Calculated properties

In3GaTe2Se2 (P3m1), Ge substituting for In (next to 1 In and 3 Te), 1 in 12 by r2SCAN+D3(BJ) -> substitution energy 1.46 eV
MgZn<sub>2</sub>S<sub>3</sub> (P3m1, no. 156) by DFT-PBEsol -> lattice constant a 3.849 Å, c 9.480 Å, theoretical density 3.429 g cm⁻³, average nearest-neighbor distance ⟨d<sub>NN</sub>⟩ 2.337 Å, minimum interatomic distance 2.318 Å